Calculated properties

r²SCAN+rVV10 predicts that K2NbBr4F2 in C2/m has an electrons per atom (filled shells, F 2p) of 5.5 and a band centre from the valence band top (filled shells, F 2p) of -5.84 eV.
r2SCAN meta-GGA predicts that LaYSc2 in Cmmm has an electrons per atom (filled shells, Sc 3d) of 1.7 and a band centre from the Fermi level (filled shells, Sc 3d) of -0.71 eV.
r²SCAN+U gives CsBe2UCl8 in R-3 an electrons per atom (filled shells, Cs 5p) of 6.0, a band centre from the valence band top (filled shells, Cs 5p) of -7.77 eV, an electrons per atom (filled shells, U 6d) of 1.5, an electrons per atom (filled shells, U 5f) of 3.2, a band centre from the valence band top (filled shells, U 5f) of -0.05 eV and an electrons per atom (filled shells, Cl 3p) of 5.4.
r2SCAN meta-GGA gives Y2CuAs2 in P63/mmc an electrons per atom (filled shells, Y 4d) of 2.1, an electrons per atom (filled shells, Cu 3d) of 9.7, a band centre from the Fermi level (filled shells, Cu 3d) of -3.86 eV, an electrons per atom (filled shells, As 4s) of 1.5, a band centre from the Fermi level (filled shells, As 4s) of -11.59 eV and an electrons per atom (filled shells, As 4p) of 4.0.
r²SCAN+U predicts that MnPtAsO6 in C2/c has an electrons per atom (filled shells, Mn 3d) of 4.9, a band centre from the Fermi level (filled shells, Mn 3d) of -3.98 eV, an electrons per atom (filled shells, Pt 5d) of 7.6, a band centre from the Fermi level (filled shells, Pt 5d) of -4.11 eV, an electrons per atom (filled shells, As 4s) of 0.7 and a band centre from the Fermi level (filled shells, As 4s) of -10.14 eV.
r2SCAN meta-GGA predicts that Ti2Mn2IrPtAl2 in P-4m2 has an electrons per atom (filled shells, Ti 3d) of 2.9, a band centre from the Fermi level (filled shells, Ti 3d) of -2.66 eV, an electrons per atom (filled shells, Mn 3d) of 5.9, a band centre from the Fermi level (filled shells, Mn 3d) of -2.17 eV, an electrons per atom (filled shells, Ir 5d) of 8.0 and a band centre from the Fermi level (filled shells, Ir 5d) of -4.02 eV.
r2SCAN meta-GGA gives Ti6CoAs2 in P-62m an electrons per atom (filled shells, Ti 3d) of 3.0, a band centre from the Fermi level (filled shells, Ti 3d) of -1.61 eV, an electrons per atom (filled shells, Co 3d) of 7.9, a band centre from the Fermi level (filled shells, Co 3d) of -2.28 eV, an electrons per atom (filled shells, As 4s) of 1.5 and a band centre from the Fermi level (filled shells, As 4s) of -11.98 eV.
r2SCAN meta-GGA predicts that NiPd2Cu6 in C2/m has an electrons per atom (filled shells, Ni 3d) of 8.9, a band centre from the Fermi level (filled shells, Ni 3d) of -1.52 eV, an electrons per atom (filled shells, Pd 4d) of 9.5, a band centre from the Fermi level (filled shells, Pd 4d) of -3.15 eV, an electrons per atom (filled shells, Cu 3d) of 9.8 and a band centre from the Fermi level (filled shells, Cu 3d) of -2.72 eV.
r2SCAN meta-GGA gives Dy3Cu3Sb4 in I-43d an electrons per atom (filled shells, Dy 5d) of 2.2, a band centre from the valence band top (filled shells, Dy 5d) of -2.83 eV, an electrons per atom (filled shells, Cu 3d) of 9.7, a band centre from the valence band top (filled shells, Cu 3d) of -3.59 eV, an electrons per atom (filled shells, Sb 5s) of 1.6 and a band centre from the valence band top (filled shells, Sb 5s) of -9.57 eV.
r2SCAN meta-GGA predicts that Sc2CrC2 in C2/m has an electrons per atom (filled shells, Sc 3d) of 1.7, an electrons per atom (filled shells, Cr 3d) of 5.0, a band centre from the Fermi level (filled shells, Cr 3d) of -2.47 eV, an electrons per atom (filled shells, C 2p) of 3.4 and a band centre from the Fermi level (filled shells, C 2p) of -2.99 eV.
r2SCAN meta-GGA gives La2RhAg in R3m an electrons per atom (filled shells, Ag 4d) of 9.8 and a band centre from the Fermi level (filled shells, Ag 4d) of -5.04 eV.
r²SCAN+rVV10 gives Rb2HgBr in Cmcm an electrons per atom (filled shells, Rb 4p) of 6.0, a band centre from the Fermi level (filled shells, Rb 4p) of -13.14 eV, an electrons per atom (filled shells, Hg 5d) of 10, a band centre from the Fermi level (filled shells, Hg 5d) of -7.75 eV, an electrons per atom (filled shells, Br 4p) of 5.8 and a band centre from the Fermi level (filled shells, Br 4p) of -4.78 eV.
r2SCAN meta-GGA predicts that ordered Cs1.5Na0.5BeF4 in P-3m1 has an electrons per atom (filled shells, Cs 5p) of 5.9, a band centre from the valence band top (filled shells, Cs 5p) of -4.45 eV, an electrons per atom (filled shells, F 2p) of 5.7 and a band centre from the valence band top (filled shells, F 2p) of -1.18 eV.
r2SCAN meta-GGA gives Sr2Pt4BiSb3 in P-4m2 an electrons per atom (filled shells, Pt 5d) of 9.2, a band centre from the Fermi level (filled shells, Pt 5d) of -3.41 eV, an electrons per atom (filled shells, Bi 6s) of 1.8, a band centre from the Fermi level (filled shells, Bi 6s) of -11.27 eV, an electrons per atom (filled shells, Bi 6p) of 3.3 and a band centre from the Fermi level (filled shells, Bi 6p) of -3.80 eV.
r2SCAN meta-GGA gives RbK2PdF5 in P4/mbm an electrons per atom (filled shells, F 2p) of 5.7 and a band centre from the valence band top (filled shells, F 2p) of -2.79 eV.
r²SCAN+U predicts that BaCuPd2F8 in P-1 has an electrons per atom (filled shells, Ba 5p) of 5.9, a band centre from the valence band top (filled shells, Ba 5p) of -11.03 eV, an electrons per atom (filled shells, Cu 3d) of 9.1, a band centre from the valence band top (filled shells, Cu 3d) of -4.01 eV, an electrons per atom (filled shells, Pd 4d) of 8.4 and a band centre from the valence band top (filled shells, Pd 4d) of -1.30 eV.
r²SCAN+rVV10 gives C18H15Cl2NO3 in P-1 an electrons per atom (filled shells, N 2p) of 3.5, a band centre from the valence band top (filled shells, N 2p) of -3.23 eV, an electrons per atom (filled shells, Cl 3p) of 5.1 and a band centre from the valence band top (filled shells, Cl 3p) of -3.03 eV.
r2SCAN meta-GGA predicts that Y3Si2O6Cl5 in C2/m has an electrons per atom (filled shells, Y 4d) of 1.2, a band centre from the valence band top (filled shells, Y 4d) of -2.20 eV, an electrons per atom (filled shells, Si 3p) of 0.9, a band centre from the valence band top (filled shells, Si 3p) of -4.44 eV, an electrons per atom (filled shells, O 2p) of 5.1 and a band centre from the valence band top (filled shells, O 2p) of -2.60 eV.
r2SCAN meta-GGA predicts that Ti3BiN in Cmcm has an electrons per atom (filled shells, N 2p) of 4.1 and a band centre from the Fermi level (filled shells, N 2p) of -5.59 eV.
r²SCAN+rVV10 predicts that Na3IrBr6 in P21/c has an electrons per atom (filled shells, Ir 5d) of 7.6, a band centre from the valence band top (filled shells, Ir 5d) of -2.16 eV, an electrons per atom (filled shells, Br 4p) of 5.5 and a band centre from the valence band top (filled shells, Br 4p) of -2.63 eV.
r2SCAN meta-GGA gives CuZnRhF6 in P42nm an electrons per atom (filled shells, F 2p) of 5.7 and a band centre from the valence band top (filled shells, F 2p) of -6.45 eV.
r²SCAN+rVV10 gives C16H16S2 in P21/c an electrons per atom (filled shells, C 2p) of 3.1, an electrons per atom (filled shells, H 1s) of 0.7, a band centre from the valence band top (filled shells, H 1s) of -6.30 eV, an electrons per atom (filled shells, S 3p) of 4.1 and a band centre from the valence band top (filled shells, S 3p) of -3.51 eV.
r2SCAN meta-GGA predicts that Sr2NiPd2 in Immm has an electrons per atom (filled shells, Ni 3d) of 9.0, a band centre from the Fermi level (filled shells, Ni 3d) of -1.09 eV, an electrons per atom (filled shells, Pd 4d) of 9.6 and a band centre from the Fermi level (filled shells, Pd 4d) of -2.96 eV.
r²SCAN+rVV10 gives BiSb4S8 in F-43m an electrons per atom (filled shells, S 3p) of 4.6 and a band centre from the Fermi level (filled shells, S 3p) of -2.81 eV.